Relaxed structures from a DFT study of CH3OH adsorbed on Rh(211) precovered with 1.7 (EtCp) per nm²

They can include metastable forms and reference structures, such as a clean host or a free molecule. Learned potentials proposed many of the starting structures, and made any amorphous part.

A slab (C22H31ORh120), relaxed in rev-vdW-DF2 with the first 60 atoms held:
174
Lattice="13.4753 0 0 -2.6951 13.2031 0 0 0 25" pbc="T T F"
Rh 6.738 0 6
Rh -0.27 1.32 6
Rh 6.199 2.641 6
Rh -0.808 3.961 6
Rh 5.66 5.281 6
Rh -1.347 6.601 6
Rh 5.121 7.922 6
Rh -1.887 9.242 6
Rh 4.582 10.562 6
Rh -2.426 11.883 6
Rh 2.156 0.44 6.778
Rh 8.624 1.76 6.778
Rh 1.617 3.081 6.778
Rh 8.085 4.401 6.778
Rh 1.078 5.721 6.778
Rh 7.546 7.042 6.778
Rh 0.539 8.362 6.778
Rh 7.007 9.682 6.778
Rh 0 11.002 6.778
Rh 6.468 12.323 6.778
Rh 11.05 0.88 7.556
Rh 4.043 2.2 7.556
Rh 10.511 3.521 7.556
Rh 3.504 4.841 7.556
Rh 9.972 6.161 7.556
Rh 2.965 7.482 7.556
Rh 9.433 8.802 7.556
Rh 2.426 10.122 7.556
Rh 8.894 11.443 7.556
Rh 1.887 12.763 7.556
Rh 0 0 8.334
Rh 6.468 1.32 8.334
Rh -0.539 2.641 8.334
Rh 5.929 3.961 8.334
Rh -1.078 5.281 8.334
Rh 5.39 6.601 8.334
Rh -1.617 7.922 8.334
Rh 4.851 9.242 8.334
Rh -2.156 10.562 8.334
Rh 4.312 11.883 8.334
Rh 8.894 0.44 9.112
Rh 1.887 1.76 9.112
Rh 8.355 3.081 9.112
Rh 1.347 4.401 9.112
Rh 7.816 5.721 9.112
Rh 0.808 7.042 9.112
Rh 7.277 8.362 9.112
Rh 0.27 9.682 9.112
Rh 6.738 11.002 9.112
Rh -0.269 12.323 9.112
Rh 4.312 0.88 9.89
Rh 10.78 2.2 9.89
Rh 3.773 3.521 9.89
Rh 10.241 4.841 9.89
Rh 3.234 6.161 9.89
Rh 9.702 7.482 9.89
Rh 2.695 8.802 9.89
Rh 9.163 10.122 9.89
Rh 2.156 11.443 9.89
Rh 8.624 12.763 9.89
Rh 5.103 7.91 10.646
Rh 6.728 0.001 10.661
Rh 13.195 1.314 10.661
Rh 6.184 2.636 10.671
Rh 12.648 3.957 10.659
Rh 5.647 5.275 10.652
Rh 12.109 6.598 10.659
Rh 11.569 9.243 10.662
Rh 4.562 10.57 10.654
Rh 11.034 11.881 10.66
Rh 2.141 0.424 11.416
Rh 8.611 1.752 11.426
Rh 1.595 3.065 11.396
Rh 8.062 4.398 11.427
Rh 1.058 5.718 11.387
Rh 7.524 7.021 11.417
Rh 0.517 8.369 11.391
Rh 6.974 9.678 11.403
Rh -0.027 11.008 11.419
Rh 6.452 12.343 11.424
Rh 11.05 0.883 12.185
Rh 4.052 2.179 12.204
Rh 10.51 3.529 12.211
Rh 3.503 4.828 12.179
Rh 9.972 6.157 12.185
Rh 2.958 7.498 12.187
Rh 9.436 8.793 12.191
Rh 2.423 10.142 12.207
Rh 8.89 11.456 12.197
Rh 1.887 12.764 12.19
Rh 13.47 0.009 13.038
Rh 6.464 1.309 13.029
Rh -0.542 2.651 13.026
Rh 5.923 3.963 13.036
Rh -1.075 5.289 13.037
Rh 5.378 6.597 13.034
Rh -1.611 7.915 13.033
Rh 4.835 9.24 12.981
Rh -2.157 10.565 13.033
Rh 4.306 11.89 13.026
Rh 1.858 1.79 13.682
Rh 8.328 3.075 13.671
Rh 1.322 4.408 13.691
Rh 0.802 7.04 13.693
Rh 7.238 8.378 13.678
Rh 0.261 9.64 13.681
Rh 6.708 10.964 13.677
Rh 7.744 5.729 13.845
Rh -0.333 12.319 13.82
Rh 8.843 0.419 13.893
Rh 10.792 2.186 14.435
Rh 3.714 3.548 14.414
Rh 3.167 6.133 14.409
Rh 9.634 7.488 14.448
Rh 9.115 10.113 14.4
Rh 4.237 0.878 14.482
Rh 10.17 4.839 14.464
Rh 2.682 8.756 14.465
Rh 2.078 11.421 14.466
Rh 8.576 12.716 14.486
H 4.825 9.636 15.495
C 8.795 1.14 16.019
C 7.92 5.85 16.005
C -0.224 12.358 15.97
C 6.103 12.911 15.98
H 0.083 1.557 16.075
H 7.9 1.752 16.143
H 5.219 12.284 16.103
H 5.21 7.457 16.169
O 4.164 9.281 16.151
C 0.828 11.354 16.246
H -1.267 12.162 16.244
C 3.094 0.466 16.273
H 5.394 2.998 16.262
C 8.968 4.842 16.268
H 6.886 5.661 16.317
C 8.564 7.159 16.283
H 10.382 9.788 16.314
C 7.471 12.461 16.317
C 10.15 1.613 16.353
C 10.208 5.512 16.542
H 0.601 10.32 16.513
C 4.479 0.279 16.614
C 10.985 0.418 16.554
H 2.503 1.335 16.564
H 8.718 3.83 16.581
C 9.962 6.962 16.569
H 7.991 8.04 16.576
C 2.049 12.036 16.566
H -1.576 7.825 16.785
H 7.668 11.478 16.753
C 4.785 8.194 16.872
H 10.302 2.498 16.981
H 11.082 5.065 17.022
C -0.295 1.598 17.111
H 2.908 11.577 17.061
H 12.675 2.568 17.23
H 6.384 0.923 17.313
C 5.121 2.685 17.29
C 10.911 7.899 17.273
C 10.476 9.359 17.339
H 10.07 12.674 17.26
C 12.236 0.43 17.39
C 5.325 1.183 17.471
H 4.074 2.98 17.467
H 4 7.721 17.473
H 5.573 8.591 17.533
H 0.559 1.579 17.805
H 9.508 9.478 17.85
H 11.219 9.968 17.875
H 5.748 3.256 17.993
H 11.054 7.518 18.304
H 11.922 0.464 18.454
H 5.114 0.917 18.527

A slab (C22H31ORh120), relaxed in rev-vdW-DF2 with the first 60 atoms held:
174
Lattice="13.4753 0 0 -2.6951 13.2031 0 0 0 25" pbc="T T F"
Rh 6.738 0 6
Rh -0.27 1.32 6
Rh 6.199 2.641 6
Rh -0.808 3.961 6
Rh 5.66 5.281 6
Rh -1.347 6.601 6
Rh 5.121 7.922 6
Rh -1.887 9.242 6
Rh 4.582 10.562 6
Rh -2.426 11.883 6
Rh 2.156 0.44 6.778
Rh 8.624 1.76 6.778
Rh 1.617 3.081 6.778
Rh 8.085 4.401 6.778
Rh 1.078 5.721 6.778
Rh 7.546 7.042 6.778
Rh 0.539 8.362 6.778
Rh 7.007 9.682 6.778
Rh 0 11.002 6.778
Rh 6.468 12.323 6.778
Rh 11.05 0.88 7.556
Rh 4.043 2.2 7.556
Rh 10.511 3.521 7.556
Rh 3.504 4.841 7.556
Rh 9.972 6.161 7.556
Rh 2.965 7.482 7.556
Rh 9.433 8.802 7.556
Rh 2.426 10.122 7.556
Rh 8.894 11.443 7.556
Rh 1.887 12.763 7.556
Rh 0 0 8.334
Rh 6.468 1.32 8.334
Rh -0.539 2.641 8.334
Rh 5.929 3.961 8.334
Rh -1.078 5.281 8.334
Rh 5.39 6.601 8.334
Rh -1.617 7.922 8.334
Rh 4.851 9.242 8.334
Rh -2.156 10.562 8.334
Rh 4.312 11.883 8.334
Rh 8.894 0.44 9.112
Rh 1.887 1.76 9.112
Rh 8.355 3.081 9.112
Rh 1.347 4.401 9.112
Rh 7.816 5.721 9.112
Rh 0.808 7.042 9.112
Rh 7.277 8.362 9.112
Rh 0.27 9.682 9.112
Rh 6.738 11.002 9.112
Rh -0.269 12.323 9.112
Rh 4.312 0.88 9.89
Rh 10.78 2.2 9.89
Rh 3.773 3.521 9.89
Rh 10.241 4.841 9.89
Rh 3.234 6.161 9.89
Rh 9.702 7.482 9.89
Rh 2.695 8.802 9.89
Rh 9.163 10.122 9.89
Rh 2.156 11.443 9.89
Rh 8.624 12.763 9.89
Rh 13.191 1.315 10.656
Rh 6.178 2.637 10.659
Rh 12.651 3.956 10.654
Rh 5.639 5.283 10.661
Rh 12.111 6.604 10.662
Rh 5.105 7.922 10.659
Rh 11.578 9.242 10.662
Rh 4.573 10.557 10.66
Rh 11.031 11.876 10.677
Rh 4.024 13.199 10.66
Rh 2.131 0.435 11.426
Rh 8.604 1.758 11.376
Rh 1.595 3.061 11.413
Rh 8.059 4.408 11.389
Rh 1.048 5.717 11.398
Rh 7.518 7.051 11.418
Rh 0.523 8.381 11.42
Rh 6.996 9.667 11.416
Rh -0.014 10.992 11.427
Rh 6.451 12.305 11.396
Rh 11.051 0.86 12.186
Rh 4.039 2.195 12.184
Rh 10.505 3.524 12.171
Rh 3.507 4.833 12.191
Rh 9.967 6.179 12.19
Rh 2.962 7.495 12.195
Rh 9.434 8.805 12.198
Rh 2.429 10.126 12.184
Rh 8.902 11.425 12.24
Rh 1.885 12.769 12.211
Rh 13.464 0.001 13.042
Rh 6.467 1.326 13.039
Rh 12.928 2.636 13.03
Rh 5.926 3.955 13.029
Rh 12.377 5.282 13.03
Rh 5.389 6.609 13.032
Rh 11.852 7.927 13.024
Rh 4.85 9.254 13.036
Rh 11.32 10.552 13.034
Rh 4.309 11.893 13.028
Rh 8.857 0.456 13.674
Rh 8.326 3.07 13.685
Rh 1.307 4.417 13.672
Rh 7.795 5.681 13.674
Rh 0.782 7.006 13.667
Rh 6.707 11.025 13.685
Rh -0.295 12.315 13.671
Rh 1.814 1.765 13.837
Rh 7.222 8.368 13.822
Rh 0.227 9.66 13.89
Rh 10.719 2.216 14.399
Rh 3.7 3.526 14.448
Rh 10.185 4.793 14.402
Rh 3.188 6.152 14.398
Rh 2.167 11.427 14.439
Rh 4.238 0.877 14.466
Rh 9.632 7.425 14.467
Rh 2.663 8.756 14.478
Rh 9.115 10.104 14.503
Rh 8.543 12.793 14.459
C 1.972 1.886 15.996
C 7.339 8.414 15.978
C 0.21 8.909 15.972
C 0.186 10.342 16.019
H -0.663 8.263 16.077
H 4.983 10.728 16.051
H 6.648 12.961 16.123
C 8.296 7.316 16.218
H 6.282 8.295 16.243
H -0.714 10.941 16.155
C 3.018 0.877 16.264
H 0.932 1.703 16.292
C 2.612 3.195 16.277
H 4.443 5.825 16.318
C 1.579 8.475 16.312
C 8.07 9.66 16.327
H 10.606 11.935 16.334
H 7.981 6.292 16.426
C 1.537 10.83 16.355
C 4.256 1.549 16.545
H 10.212 1.858 16.646
C 4.009 3 16.571
H 2.031 4.073 16.565
C 9.568 7.874 16.575
C 2.386 9.643 16.553
O 7.504 12.949 16.621
H 0.074 13.066 16.572
H 1.786 7.492 16.744
C 9.432 9.333 16.652
H 7.565 10.561 16.677
H 5.947 3.857 16.806
H 5.125 1.103 17.034
H 1.675 11.714 16.989
H 10.372 7.337 17.083
C 4.6 10.808 17.084
H 4.101 11.787 17.169
C 10.32 0.988 17.334
C 4.953 3.935 17.284
C 4.523 5.397 17.344
H 4.154 8.692 17.281
H 11.413 9.706 17.317
C 3.637 9.661 17.389
C 10.404 11.623 17.375
C 10.403 10.104 17.505
H 9.43 12.04 17.66
H 11.32 1.008 17.783
H 3.55 5.518 17.844
H 5.451 10.798 17.782
H 5.263 6.003 17.888
H -2.303 12.066 18.029
H 9.549 1.058 18.119
H 5.083 3.555 18.317
H 3.324 9.725 18.451
H 10.181 9.837 18.558

A slab (C22H31ORh120), relaxed in rev-vdW-DF2 with the first 60 atoms held:
174
Lattice="13.4753 0 0 -2.6951 13.2031 0 0 0 25" pbc="T T F"
Rh 6.738 0 6
Rh -0.27 1.32 6
Rh 6.199 2.641 6
Rh -0.808 3.961 6
Rh 5.66 5.281 6
Rh -1.347 6.601 6
Rh 5.121 7.922 6
Rh -1.887 9.242 6
Rh 4.582 10.562 6
Rh -2.426 11.883 6
Rh 2.156 0.44 6.778
Rh 8.624 1.76 6.778
Rh 1.617 3.081 6.778
Rh 8.085 4.401 6.778
Rh 1.078 5.721 6.778
Rh 7.546 7.042 6.778
Rh 0.539 8.362 6.778
Rh 7.007 9.682 6.778
Rh 0 11.002 6.778
Rh 6.468 12.323 6.778
Rh 11.05 0.88 7.556
Rh 4.043 2.2 7.556
Rh 10.511 3.521 7.556
Rh 3.504 4.841 7.556
Rh 9.972 6.161 7.556
Rh 2.965 7.482 7.556
Rh 9.433 8.802 7.556
Rh 2.426 10.122 7.556
Rh 8.894 11.443 7.556
Rh 1.887 12.763 7.556
Rh 0 0 8.334
Rh 6.468 1.32 8.334
Rh -0.539 2.641 8.334
Rh 5.929 3.961 8.334
Rh -1.078 5.281 8.334
Rh 5.39 6.601 8.334
Rh -1.617 7.922 8.334
Rh 4.851 9.242 8.334
Rh -2.156 10.562 8.334
Rh 4.312 11.883 8.334
Rh 8.894 0.44 9.112
Rh 1.887 1.76 9.112
Rh 8.355 3.081 9.112
Rh 1.347 4.401 9.112
Rh 7.816 5.721 9.112
Rh 0.808 7.042 9.112
Rh 7.277 8.362 9.112
Rh 0.27 9.682 9.112
Rh 6.738 11.002 9.112
Rh -0.269 12.323 9.112
Rh 4.312 0.88 9.89
Rh 10.78 2.2 9.89
Rh 3.773 3.521 9.89
Rh 10.241 4.841 9.89
Rh 3.234 6.161 9.89
Rh 9.702 7.482 9.89
Rh 2.695 8.802 9.89
Rh 9.163 10.122 9.89
Rh 2.156 11.443 9.89
Rh 8.624 12.763 9.89
Rh 13.187 1.317 10.659
Rh 6.186 2.636 10.653
Rh 12.648 3.957 10.659
Rh 5.641 5.273 10.655
Rh 12.108 6.602 10.662
Rh 5.101 7.927 10.659
Rh 11.574 9.241 10.66
Rh 4.571 10.562 10.661
Rh 11.039 11.876 10.66
Rh 4.028 13.199 10.67
Rh 2.133 0.423 11.396
Rh 8.601 1.757 11.426
Rh 1.597 3.077 11.386
Rh 8.062 4.381 11.416
Rh 1.055 5.728 11.394
Rh 7.518 7.038 11.398
Rh 0.513 8.366 11.418
Rh 6.991 9.702 11.421
Rh -0.014 10.986 11.416
Rh 6.455 12.314 11.425
Rh 11.049 0.889 12.212
Rh 4.043 2.185 12.172
Rh 10.51 3.516 12.185
Rh 3.493 4.86 12.191
Rh 9.975 6.153 12.19
Rh 2.961 7.49 12.221
Rh 9.432 8.816 12.197
Rh 2.427 10.118 12.192
Rh 8.895 11.446 12.185
Rh 1.895 12.739 12.204
Rh 13.471 0.008 13.026
Rh 6.461 1.323 13.035
Rh -0.537 2.647 13.039
Rh 5.914 3.958 13.041
Rh -1.076 5.274 13.034
Rh 5.381 6.606 13.009
Rh -1.617 7.925 13.035
Rh 4.848 9.248 13.025
Rh 11.314 10.572 13.037
Rh 4.307 11.871 13.028
Rh 8.865 0.434 13.67
Rh 1.861 1.765 13.691
Rh 1.328 4.387 13.695
Rh 7.776 5.738 13.673
Rh 0.788 7.005 13.68
Rh 7.252 8.328 13.667
Rh -0.297 12.352 13.682
Rh 8.281 3.089 13.839
Rh 0.209 9.678 13.818
Rh 6.688 10.983 13.888
Rh 4.254 0.909 14.414
Rh 3.698 3.49 14.401
Rh 10.169 4.848 14.449
Rh 3.221 6.131 14.437
Rh 9.654 7.473 14.399
Rh 8.633 12.749 14.437
Rh 10.704 2.198 14.466
Rh 2.624 8.779 14.474
Rh 9.115 10.076 14.486
Rh 2.082 11.44 14.483
C 8.443 3.215 15.999
C 0.317 9.71 15.968
C 6.634 10.266 15.97
C 6.631 11.698 16.013
H 5.747 9.64 16.077
H -2.079 12.1 16.081
H 5.736 12.309 16.136
H -0.727 9.51 16.239
H 5.907 0.365 16.271
C 9.486 2.204 16.265
H 7.404 3.033 16.3
C 9.089 4.522 16.28
H 5.734 5.551 16.346
H 10.911 7.146 16.323
C 1.371 8.709 16.25
C 8 9.813 16.311
C 0.934 11.024 16.27
C 7.986 12.17 16.353
C 10.727 2.87 16.544
H 1.151 7.674 16.519
H 9.234 1.191 16.574
C 10.486 4.321 16.57
H 8.517 5.405 16.572
C 2.587 9.397 16.574
C 2.318 10.843 16.616
C 8.819 10.973 16.554
H 0.338 11.891 16.558
O 3.698 6.007 16.654
H 5.322 7.257 16.665
H 8.196 8.829 16.745
H 3.506 5.05 16.753
H -1.05 5.18 16.791
C 5.102 6.221 16.949
H 11.597 2.42 17.029
H 8.134 13.053 16.983
H 3.435 8.95 17.098
C -2.458 12.145 17.116
H 10.515 13.117 17.232
C 5.637 0.049 17.298
C 11.436 5.254 17.278
C 11.004 6.715 17.347
H 10.593 10.02 17.267
H 4.219 11.5 17.319
C 10.067 10.981 17.395
H 4.588 0.335 17.475
C 3.157 11.751 17.477
H -1.606 12.124 17.812
H 10.036 6.835 17.858
H 11.749 7.322 17.883
H 6.261 0.623 18.002
H 5.279 6.072 18.026
H 11.577 4.871 18.309
H 9.75 11.019 18.457
H 2.947 11.481 18.532
